According to ωB97X-D3(BJ), gaseous Ir(OOH)(CO)2 has a molecular dipole moment of 2.22 D. According to ωB97M-V without VV10//ωB97X-D3(BJ), gaseous nPrCHO (name: butanal) has a molecular dipole moment of 2.70 D and an electronic contribution to the mean static polarizability of 8.15 Å3. According to PBE0-D3(BJ), gaseous AlCl2(NMe2) has a dipole moment μ of 2.26 D, an E_HOMO of -6.86 eV, a calculated ε_LUMO − ε_HOMO of 6.00 eV, a zero-point energy (ZPE) of 225.8 kJ/mol, a molar entropy under standard conditions of pressure, 298 K of 379 J/(mol K) and a wavenumber of the strongest IR-active mode in the harmonic approximation of 611 cm⁻¹. At the rev-vdW-DF2 level, gaseous InC4H12Sb, the monomer of In3(C2H6Sb)3(Me)6 (C2H6Sb has SMILES [CH3][Sb-][CH3]) (from the crystal with space group P21/c, 4 formula units per primitive cell) shows a molecular dipole moment of 0.61 D. According to PBE0-D3(BJ), gaseous Te(SiH3)2 has a dipole moment μ of 0.62 D, an E_HOMO of -6.56 eV, a calculated ε_LUMO − ε_HOMO of 5.71 eV, a zero-point energy (ZPE) of 131.4 kJ/mol, a molar entropy under standard conditions of pressure, 298 K of 350 J/(mol K) and a wavenumber of the strongest IR-active mode in the harmonic approximation of 860 cm⁻¹. According to PBE0-D3(BJ), gaseous AlMe3(CO) has a dipole moment μ of 1.69 D, an E_HOMO of -7.35 eV, a calculated ε_LUMO − ε_HOMO of 5.44 eV, a zero-point energy (ZPE) of 297.9 kJ/mol, a molar entropy under standard conditions of pressure, 298 K of 412 J/(mol K) and a wavenumber of the strongest IR-active mode in the harmonic approximation of 2260 cm⁻¹. At the PBE0-D3(BJ) level, gaseous CH2CCHCCH shows a permanent dipole moment of 0.78 D, an E_HOMO of -7.06 eV, a calculated HOMO–LUMO separation of 6.25 eV, a zero-point energy (ZPE) of 171.8 kJ/mol and a molar entropy in the standard state at 298 K of 301 J/(mol K). At the PBE0-D3(BJ) level, gaseous HfBr3 shows a permanent dipole moment of 0.01 D, an E_HOMO of -6.07 eV, a calculated HOMO–LUMO separation of 3.65 eV, a zero-point energy (ZPE) of 5.6 kJ/mol and a molar entropy in the standard state at 298 K of 375 J/(mol K). According to PBE0-D3(BJ), gaseous W(tBu)Cl5 has a dipole moment μ of 3.52 D, an E_HOMO of -7.71 eV, a calculated ε_LUMO − ε_HOMO of 3.25 eV, a zero-point energy (ZPE) of 336.8 kJ/mol, a molar entropy under standard conditions of pressure, 298 K of 510 J/(mol K) and a wavenumber of the strongest IR-active mode in the harmonic approximation of 377 cm⁻¹. According to ωB97M-V without VV10//ωB97X-D3(BJ), gaseous YBr3 (name: yttrium tribromide) has a molecular dipole moment of 0.00 D. At the scalar-relativistic r2SCAN level, the Ne–Rh pair (neutral atoms, isolated) (lowest electronic state found, positive if the Rh end is positive) shows a dipole moment with the atoms 1.1 Å apart of -3.14 D, a dipole moment with the atoms 1.2 Å apart of -2.50 D, a dipole moment with the atoms 1.3 Å apart of -1.89 D, a dipole moment with the atoms 1.4 Å apart of -2.03 D, a dipole moment with the atoms 1.5 Å apart of -1.58 D and a dipole moment with the atoms 1.6 Å apart of -1.08 D. According to scalar-relativistic r2SCAN, the P–Tc pair (neutral atoms, isolated) (lowest electronic state found, positive if the Tc end is positive) has a dipole moment with the atoms 0.5 Å apart of -2.26 D, a dipole moment with the atoms 0.6 Å apart of 2.72 D, a dipole moment with the atoms 0.7 Å apart of 2.95 D, a dipole moment with the atoms 0.8 Å apart of 3.03 D, a dipole moment with the atoms 0.9 Å apart of 1.68 D and a dipole moment with the atoms 1 Å apart of 1.72 D.